First-principles data

## BaMgAg (space group #62), (001) face, thickness t = 9.0 Å
PBEsol results
workfunction: 2.27 eV

## V2Ti2O7 (space group #2), (010) face, thickness t = 10.0 Å
r2SCAN+rVV10 results
remark: doubtful: it includes the strain energy of another functional's geometry
specific surface energy: 1.16 J m⁻²

## LaCu4Al8 (space group #12), cadmium incorporated on the aluminum sublattice (Cd_Al) (14-fold site), substituted fraction x = 1/16
r2SCAN+D4+SOC results
density of states N(E) averaged over approximately E_F ± 0.4 eV: 0.246 states/eV per atom

## Rb2AgAuH6 (space group I4/mmm), (100) surface, 11.7 Å film
HSE06 results
calculated lowest direct bandgap: 3.700 eV

## Zr8Cu (space group #139)
vdW-DF3-opt1 results
remark: doubtful: it includes the strain energy of another functional's geometry
formation energy from the elements: 0.04 eV atom⁻¹

## GaAl4P2As3 (space group Imm2), (100) surface, 7.9 Å film
r2SCAN results
ionization potential: 5.65 eV

## Au3Ag (space group #139)
EAM (force field) results
mean atomic volume: 16.8 Å³ per atom

## Zr4NS, (110) film, approximately 8 Å in thickness, {100}-oriented with respect to the parent tetragonal axes
vdW-DF-cx results
density of states N(E) averaged over approximately E_F ± 0.2 eV: 0.934 states/eV per atom